| formula | space group | system | theory | remark | result |
|---|---|---|---|---|---|
| orthorhombic VHfSi4 | Amm2 | under 20 GPa pressure | DFT-r2SCAN | - | N(E) within ~0.2 eV of EF 0.462 states/eV per atom |
| WTe2 | - | sheet, +1.5% biaxial strain in its plane | DFT-PBEsol | - | N(E) within ~0.2 eV of EF 0.154 states/eV per atom; strain energy 6.461 meV atom⁻¹; mean in-plane 2D stress (positive = tensile) 1.968 N/m |
| InAlCO | P3m1 | +2.4% biaxial strain in the (0001) plane | WC | doubtful: the average over energy may be far from the value at the Fermi level itself, and can even change the other way | N(E) within ~0.2 eV of EF 0.137 states/eV per atom |
| RuIr | P4/mmm | - | AM05 | - | N(E) within ~0.2 eV of EF 0.925 states/eV per atom; mean Fermi velocity ⟨vF⟩ 6.699 10⁵ m/s |
| trigonal MoTaS3Se | P3m1 | - | vdW-DF-cx | - | N(E) within ~0.2 eV of EF 0.414 states/eV per atom |
| rhombohedral HfPdO3 | R-3 | - | DFT-r2SCAN | - | N(E) within ~0.2 eV of EF 1.060 states/eV per atom |
| tetragonal SnNbSr2O6 | P4/mmm | - | DFT-PBE | doubtful | N(E) within ~0.2 eV of EF 0.278 states/eV per atom |
| rhombohedral NbS2 | R3m | under 8 GPa pressure | GFN1-xTB (tight binding) | - | N(E) within ~0.2 eV of EF 1.208 states/eV per atom; mean Fermi velocity ⟨vF⟩ 1.533 10⁵ m/s |